Simulation summary

Task: estimate the r²SCAN with HSE06 band edges result for a substitutional Ca impurity at the Al site (Ca_Al) in ordered Ga0.75Al0.25P (P-43m) (an ordered alloy) (remark: a further charge may be stable; this method missed its lab check).
Answer: maximum stable charge state, q_max 0.00 e and lowest value of q among the stable charge states -1 e